Simulation summary

formula & functional & remark & electronic reaction energy [eV] & reaction free energy with each gas at 1 bar (200 °C) [eV] & reaction free energy with each gas at 1 bar (300 °C) [eV] & reaction free energy with each gas at 1 bar (400 °C) [eV] \\
\hline
reaction WOF4(g) + 2 HCHO(g) → W(s) + CO2(g) + CO(g) + 4 HF(g) & rev-vdW-DF2 & this method missed its lab check, putting depositions too far uphill & 2.14 & 0.27 & -0.12 & -0.50 \\
the reaction MoH2Cp2(g) + 2/3 H2(g) → Mo(s) + 10/3 CH3CCH(g) & RPBE//rev-vdW-DF2 & this method missed its lab check, putting depositions too far uphill & 3.44 & 1.62 & 1.24 & 0.85 \\